Crystal & Case & Functional & Remark & Result \\
\hline
reaction Co(acac)2* → Co(CH3C(O)CHC(CH2)O)(acac)* + H* on Co/Si-terminated CoSi(100) precovered with 1.9 acac per nm² & 1.56 nm² cell, acac: acetylacetonate & harmonic transition-state theory on r2SCAN+rVV10//rev-vdW-DF2 & the same calculation in rev-vdW-DF2 missed its lab check on clean surfaces' barriers; the energy of spin polarization is rev-vdW-DF2's; the slab's lower magnetic state isn't used; may be too fast, as any rise to the separated fragments isn't counted; may be off by tenths of an eV, from the treatment of spin; may be bound too weakly, as this method favours another spin & log₁₀ of the forward rate constant k_f (s⁻¹) at 200 °C 2.8; log₁₀ of the forward rate constant k_f (s⁻¹) at 300 °C 4.3; log₁₀ of the forward rate constant k_f (s⁻¹) at 400 °C 5.4 \\
the aqueous cleavage of the Si-N bond of SiH(OH)2-NHSiH3 (a cluster model of silicon nitride) by two HF & 3 further explicit waters, etchant at 1 mol/L, its parts already together, associative path & ωB97M-V/C-PCM//B3LYP-D4 & this method missed its lab check; ωB97M-V's Si-N barriers are far below those from measured etch rates & maximum Gibbs energy rise from the reactants or any minimum to a later transition state at 25 °C 48.3 kJ mol⁻¹; log₁₀(k_TST/s⁻¹) per bond (25 °C, [preassociated etchant] = 1 M) 4.3 \\
intermediate in the aqueous oxidation of the Si-H bond of Si(SiH3)3-H (a cluster model of silicon) by HO2⁻ & 2 further explicit waters, etchant at 1 mol/L, multistep oxidation; at this point: adduct & B3LYP-D4/C-PCM & - & distance between the central Si and the leaving H 1.600 angstrom; interatomic distance between Si and O in the new bond 1.897 angstrom; angle between the newly bound group and the leaving group at the reaction center 174 degrees \\
beta-silicon nitride & Fe(i) center, charge q = 0, 2S = 2 & PBEsol (partly with r2SCAN force constants) + T-matrix & not checked against measurements; leaves out scattering by the defect's spin or reorientation; this method makes the pure crystal's conductivity far too high; rough, as an atom is too loosely held to be harmonic & lowest resonant phonon-scattering frequency, sharp or broad, from the scattering phase shifts 1.4 THz \\